Crystal & Space group & Functional & Result \\
\hline
NaMoAl$_{2}$F$_{6}$ & Fm$\bar{3}$m & DFT-HSE06 & calculated E$_{g}$ 2.31 eV \\
Sc$_{2}$SiTe & R3m & HISS & volume 23.3 Å^3/atom \\